First-principles data

compound & space group & system & theory & ionization potential (IP) [eV] \\
\hline
NaBa$_4$AgAs$_2$Te$_2$ & Pmmn, No. 59 & (001) face & r2SCAN+rVV10 & 2.77 \\
AgSbO$_3$ & Pmma, No. 51 & (001) face & r²SCAN & 4.64 \\
KNa$_3$SiO$_4$ & P$\bar{1}$, No. 2 & (101) face & r²SCAN & 3.89 \\
ordered In$_{0.5}$Al$_{0.5}$Cl$_2$ & P2$_1$2$_1$2$_1$, No. 19 & (100) face & r²SCAN & 6.83 \\